the Σ75 (7-51)[11-2] symmetric tilt grain boundary in fcc Ag was studied in LAK + Landauer transport (remark: the same calculation in r2SCAN missed its lab check; a lower structure may exist), where its RA product equals 0.0609 fΩ m², its average reflection probability R equals 5.20 % and its Landauer conductance per unit cross-sectional area equals 0.8529 ×10¹⁵ S/m².
The recoil ejection of F from the surface of initially clean W(110) surface with F at a coverage of 4.7 × 10¹⁴ cm⁻² (F knocked outward at 0° to the surface normal, no atom higher, 2 F-W bonds to the substrate, 0.85 nm² supercell at 0 K) was studied in RPBE on r2SCAN geometries (remark: the same calculation in r2SCAN missed its lab check on differences between elements' cohesive energies), where its vertical dissociation energy for removing a neutral fluorine atom at fixed geometry equals 4.95 eV.
Within LAK with a full core hole on r2SCAN geometries, an O atom (neighbours Ga at 1.82 Å (which has 4 O), In at 2.13 Å (6 O), In at 2.28 Å (6 O)) in amorphous InGaO_x (In/Ga = 3/1) (non-defective cell, melt-quench realization 3, spectrum broadened by 1 eV, photon energies calibrated using the experimental ZnO peak) (remark: not checked against measurements; a learned potential made the glass) is found to have an O K-edge absorption cross section at the 1st of 2 peaks of 0.95 Mb and a X-ray absorption cross-section σ at the 2nd of 2 O K-edge peaks of 0.86 Mb.
Within r2SCAN on r2SCAN+rVV10 geometries, a surface O atom (bonded to Ga, and to C of the adsorbate; 0.3 Å below the adsorbate-free surface's top heavy atom) beside reacted CF2 (split into CF (on Ga and O) and F (on Ga and Zn)) on bare a-InGaZnO4 (θ = 0.86 nm⁻²) (remark: one small patch, and a learned potential made the glass; other products may be lower; less sure, as electrons probably drifted into a level that the hole pulls down) is found to have a final-state Bader charge of O, including the core-hole charge of -0.71 e.